Computed values

According to r2SCAN, In replacing Si at the interface between Si(001) and SiO2, graded interface structure (1.69×10¹⁴ atoms/cm²) (remark: includes band bending; a lone dopant may differ; an idealized interface; this method failed its lab check) has a potential step from the dopant (rise of SiO2's bands against Si's) of 0.46 eV. According to r²SCAN+rVV10, F-43m BeSe(110) on a R-3m KNdTe2(0001) substrate has a work of separation of 0.16 J/m², a shortest distance across of 3.29 Å and an interface dipole of 0.93 eV. At the r²SCAN+rVV10 level, P63/mmc Ho(10-10) on Pnma PtSi(011) shows a work of separation of 4.13 J/m², a shortest distance across of 2.84 Å and a contact potential of -1.48 eV. According to r²SCAN with HSE06 band edges, crystalline MoC on amorphous Al2O3 (remark: a learned potential made the glass; doubtful) has a hole barrier of 4.015 eV. According to r²SCAN+rVV10 with HSE06 band edges, P4/mmm TiAl(101) on top of P21/m TiS3(001) (remark: this method failed a lab check: a barrier's change between two metals on one substrate) has an electron barrier of 0.09 eV and a hole barrier of 0.99 eV. According to r²SCAN+rVV10, Fm-3m Au(100) on P21/c NdSe2(100) (remark: this method failed a lab check: work of separation) has a work of separation of 1.20 J/m². At the r²SCAN with HSE06 band edges level, an Ag3Sb/BeTe(110) stack (remark: this method failed its lab check) shows an electron barrier of 1.90 eV and a hole barrier of 0.51 eV. At the r²SCAN+rVV10 with HSE06 band edges level, Cd(0001) deposited on Ta3N5(110) shows an electron barrier of 0.35 eV. At the r2SCAN level, N_Si at the A-type CoSi2/Si(111) interface (1.95×10¹⁴ atoms/cm²) (remark: another sort of site lies lower; the contact is strongly strained; an idealized interface; this method failed its lab check) shows an energy relative to the main interface site (as an interstitial, in the interface) of -0.96 eV, an energy relative to the main interface site (in place of Si, in the interior of CoSi2) of 2.15 eV and an energy relative to the main interface site (as an interstitial, in the interior of CoSi2) of 0.52 eV. At the r²SCAN+rVV10 level, F-43m SiGe(110) on P-4m2 InGaP2(112) [zincblende (110)], fit 2 (remark: not checked against measurements) shows a valence offset (film less substrate) of 0.55 eV and a conduction offset (film less substrate) of -0.15 eV. At the r²SCAN+rVV10 level, P63/mmc Ru(10-10) on a C2/m Ni3Sn4(100) substrate shows a work of separation of 3.75 J/m², a shortest distance across of 2.31 Å and a contact potential of 0.49 eV. According to r²SCAN+rVV10, P63/mmc AuSn(10-11) on P4/nmm SrHBr(001) (remark: this method failed a lab check: work of separation) has a work of separation of 0.35 J/m². At the r²SCAN with HSE06 band edges level, a Ta/O-terminated diamond(100) stack (remark: this method failed its lab check) shows an electron barrier of 3.43 eV and a hole barrier of 1.87 eV. According to r²SCAN+rVV10 with HSE06 band edges, a P-3m1 BaMg2P2(0001)/I41/amd GdVO4(100) junction (remark: 4f levels left out) has a valence offset (film less substrate) of 3.81 eV and a conduction offset (film less substrate) of 1.10 eV. At the r²SCAN with HSE06 band edges level, a RhIn/GaP(100) stack (remark: this method failed its lab check) shows an electron barrier of 1.32 eV and a hole barrier of 0.91 eV. According to r²SCAN with HSE06 band edges, largely disordered Zn3Mo on amorphous Al2O3 with 4.5 O/nm² between them (remark: a learned potential made the glass; doubtful) has a hole barrier of 3.628 eV.